Ba2PdAuIn4 [Amm2, orthorhombic]
functional: r²SCAN
nearest-neighbour Pd–In distance: 2.78 Å
nearest-neighbour Au–In distance: 2.82 Å
nearest-neighbour Ba–Pd distance: 3.35 Å
nearest-neighbour Ba–Au distance: 3.42 Å